Simulation summary

Within r²SCAN+rVV10, the reaction Si-O + NH3 → Si-NH2 + H-O of one molecule with one Si-O bond in densified glassy SiO2 (state: pre-reaction complex, site: one bond selected for low TS energy, length: 1.65 Å, attacked Si neighbours: 4 O, leaving O neighbours: 2 Si, bond angle at leaving O: 123°) (remark: the glass is a bond-switching model) is found to have a QTAIM charge of the attacked Si center of 3.26 e, an atoms-in-molecules (AIM) net charge of the leaving oxygen of -1.62 e, an AIM charge on the nitrogen atom from the reactant molecule of -1.44 e and a Bader charge on the transferred H atom of 0.52 e.